PBEsol run on Sr3ZrTi2O9 (P-3m1, #164) finished: K0 = 175 GPa
HSE12s run on Sb2SeO6 (Ccce, #68) finished: photon energy at which the absorption coefficient reaches 10 μm⁻¹ = 3.793 eV, reflectance R at λ = 589 nm = 18.79 %, optical constant n at 589 nm = 2.530, k (589 nm) = 0.000, optical constant n at 193 nm = 2.715, k (193 nm) = 1.558
r2SCAN run on LiSeAsO (Cm, #8) finished: density = 3.891 g/cm³, ⟨dNN⟩ = 1.953 Å, lattice constant a = 5.546 Å, lattice parameter b = 5.442 Å, lattice parameter c = 5.018 Å, cell angle beta (conventional cell) = 94.66 °
PBEsol run on TbPtAs (F-43m) finished: density of electronic states g(E) within roughly 0.4 eV on either side of the Fermi level = 2.096 states/eV per atom, spin polarization around the Fermi energy = -97.06 %, maximum site-projected spin moment = 5.826 μB
optB88-vdW run on SrTiV2O8 (P-3, #147), fixed SrGeV2O8 cell finished: calculated smallest direct gap = 2.847 eV
optPBE-vdW run on TaV2Ti2Si10 (I4/mmm, #139) (remark: doubtful: it includes the strain energy of another functional's geometry) finished: formation energy = -0.25 eV atom⁻¹
HSE06 run on BaAs2O6 (C2/c), -0.75% uniaxial strain along [001] finished: calculated smallest direct gap = 5.057 eV, strain energy per atom = 0.412 meV/atom, uniaxial stress σ (positive in tension) = -1.105 GPa
r2SCAN run on H3GaNF3 (Aem2, #39), under biaxial strain of +1.5% in the (010) plane finished: strain energy per atom = 0.634 meV/atom, mean in-plane stress (negative in compression) = 1.248 GPa
DD-r2SCANH run on LaLuAl2O6 (P4/mmm, #123) finished: calculated smallest direct gap = 5.950 eV
PBEsol+D3(BJ) run on antifluorite K2SnCl6, ε_[110] = -1.5%, uniaxial finished: calculated band gap Eg = 2.30 eV
PET-OMAD-S (machine-learned potential) run on Sn3Pb3STe5 (Cm, #8) finished: K0 = 41 GPa
QSGW run on SiCl4 (I-43m), at 0.5 GPa finished: calculated smallest direct gap = 10.62 eV
PBEsol run on Cd2InSn (P2_1/m, #11), fixed Ag2InSn cell finished: density of electronic states g(E) within roughly 0.4 eV on either side of the Fermi level = 0.380 states/eV per atom
r2SCAN run on InSc3N4 (R3m), +3.6% biaxial strain in the (0001) plane, other dimensions held finished: harmonic average of the effective mass of holes over crystal directions = 0.649 m0, strain energy per atom = 37.55 meV/atom, mean in-plane stress (negative in compression) = 10.75 GPa
r2SCAN run on Mg4In3Ga (P4/mmm) finished: density of electronic states g(E) within roughly 0.2 eV on either side of the Fermi level = 0.335 states/eV per atom
PBEsol+DMFT run on SrVCoP2 (I-4m2, #119) finished: calculated band gap Eg = 0.00 eV
r2SCAN run on ordered Ga0.8Al0.2P0.4As0.6 (Imm2, #44) finished: harmonic average of the effective mass of holes over crystal directions = 0.211 m0, modulus of rigidity (Hill average) = 50.33 GPa, E_Hill = 124.6 GPa, polycrystalline Poisson's ratio ν (Hill average) = 0.238, Vickers hardness predicted by an empirical model = 7.600 GPa
N12-SX run on Ba2Hf13O22 (Cmce) finished: calculated band gap Eg = 0.00 eV
r2SCAN+rVV10 run on C4Cl3CoO4Ge (R3, #146), fixed C4Cl3CoO4Sn cell finished: electron effective mass m* = 2.56 m0
r2SCAN run on ordered TaW4.5Mo0.5 (P-3m1, #164), under biaxial strain of +0.8% in the (11-20) plane finished: lattice constant a = 4.522 Å, lattice parameter c = 11.17 Å, density = 17.87 g/cm³, ⟨dNN⟩ = 2.749 Å, shortest Mo–neighbor distance in the first coordination shell = 2.744 Å, maximum distance from Mo to its first-shell neighbors = 2.773 Å
r2SCAN run on FeCo3Ni3 (P6_3/m, #176), under biaxial strain of -1.2% in the (0001) plane finished: density of electronic states g(E) within roughly 0.4 eV on either side of the Fermi level = 0.651 states/eV per atom, spin polarization around the Fermi energy = -58.17 %, maximum site-projected spin moment = 2.969 μB, strain energy per atom = 4.749 meV/atom, mean in-plane stress (negative in compression) = -6.112 GPa
HSE06 run on BaAg2 (Imma, #74), fixed BaZn2 cell finished: density of electronic states g(E) within roughly 0.4 eV on either side of the Fermi level = 0.400 states/eV per atom, modulus of rigidity (Hill average) = 16.36 GPa, E_Hill = 43.72 GPa, polycrystalline Poisson's ratio ν (Hill average) = 0.336, longitudinal wave speed cL in a polycrystal = 3.025 km s⁻¹, polycrystalline transverse sound velocity = 1.504 km s⁻¹
HSE06+BSE run on CIF3 (Cmc2_1, #36), under biaxial strain of +0.75% in the (010) plane finished: binding energy E_bind of the lowest momentum-direct exciton = 2.502 eV, excitation energy of the lowest-lying bright excitonic state = 3.787 eV
r2SCAN run on Cu7Cd (Fm-3m, #225), uniaxially strained by +1.5% along [001], zero transverse strain finished: density of electronic states g(E) within roughly 0.2 eV on either side of the Fermi level = 0.303 states/eV per atom, strain energy per atom = 1.257 meV/atom, uniaxial stress σ (positive in tension) = 2.519 GPa
r2SCAN run on Tl3TeO3F3 (R3, #146) finished: cell volume per atom = 19.1 A^3/atom
HSE06 run on YLuBi2 (P4/mmm) finished: cell volume per atom = 30.7 A^3/atom
r2SCAN+D3(BJ) run on ZrP2O6F2 (P-3m1, #164) finished: cell volume per atom = 13.4 A^3/atom
HSE06 run on chalcopyrite CuAlS2 finished: calculated band gap Eg = 3.19 eV [measured: band gap 3.5 eV (chalcopyrite, direct)]
PBEsol run on CoSn4 (P4/nbm, #125) finished: lattice constant a = 6.162 Å, lattice parameter c = 5.697 Å, density = 8.196 g/cm³, ⟨dNN⟩ = 2.668 Å, shortest Co–neighbor distance in the first coordination shell = 2.668 Å, maximum distance from Co to its first-shell neighbors = 2.668 Å
MACE-MPA-0 (machine-learned potential) run on Zn3STe2 (C222) finished: modulus of rigidity (Hill average) = 25.28 GPa, E_Hill = 65.97 GPa, polycrystalline Poisson's ratio ν (Hill average) = 0.305, longitudinal wave speed cL in a polycrystal = 3.997 km s⁻¹, polycrystalline transverse sound velocity = 2.118 km s⁻¹, Debye temperature from elastic constants = 245.2 K
HSE06 run on IrNi3Si2 (P-6m2, #187) finished: density of electronic states g(E) within roughly 0.2 eV on either side of the Fermi level = 0.379 states/eV per atom
HSE06 run on Ag2CaSiS4 (Pmn2_1, #31), under biaxial strain of +3% in the (001) plane finished: calculated smallest direct gap = 3.185 eV, median of the optical transition energies = 7.059 eV